DFT results

Task: estimate the r²SCAN result for SnSiO4 in I41md (remark: doubtful: the cell and its end members may not have kept one structure).
Answer: mixing energy relative to SnO2 and SiO2 in the P42/mnm structure 142 meV per atom